{"compound": "gaseous PtMe3(NH2)", "system": "name: amidotrimethylplatinum", "method": "CCSD(T)//ωB97X-D3(BJ)", "remark": "not checked against measurements; lacks the spin-orbit correction", "vertical detachment energy of the anion [eV]": 3.30}